{"formula": "a free-standing (101) film of 6 cation layers cut from tetragonal (P42/nmc) ZrO2", "case": "indexed on a 3.6 × 3.6 × 5.2 Å cell, with 2 H2O taken up on each face, doped with 2 N for O and 1 O vacancy per 45 Å² cell, dopants in the middle layers", "xc": "r²SCAN+rVV10", "remark": "not checked against measurements", "mean change in the bond vectors far from the dopants [Å]": 0.07}